Calculated properties

TaMoN (101) (space group P4/nmm), Ta termination above MoN by DFT-r2SCAN -> outer atoms move out from slab middle (Ta) -0.33 Å
MnP-type FeP (101) (space group Pnma), P termination above P and 2 Fe by DFT-r2SCAN -> outer atoms move out from slab middle (P) 0.00 Å
ferroelectric KH2PO4 (010), H termination above O and O by DFT-r2SCAN -> outer atoms move out from slab middle (H) -0.62 Å
Ca5Ga2N4 (space group Cmce), (001) surface, ending in Ga over Ca by DFT-r2SCAN -> outer atoms move out from slab middle (Ga) 0.08 Å
InGa2Cl7 (100) (space group Pna21), Cl termination above Cl, Cl and InGa by r2SCAN+rVV10 -> outer atoms move out from slab middle (Cl) -0.03 Å
BiCuPtS3 (space group P212121), (010) surface, ending in BiCuPtS3 over BiCuPtS3 by DFT-r2SCAN -> outer atoms move out from slab middle (Pt) -0.22 Å, outer atoms move out from slab middle (Bi) -0.23 Å, outer atoms move out from slab middle (Cu) -0.48 Å
Sr4AlNbO8 (space group P21/c), (100) surface, ending in Sr over O by DFT-r2SCAN -> outer atoms move out from slab middle (Sr) -0.10 Å
ScCu4Sn (110) (space group F-43m), half a layer of Cu termination above ScCu2Sn by DFT-r2SCAN -> outer atoms move out from slab middle (Cu) -0.26 Å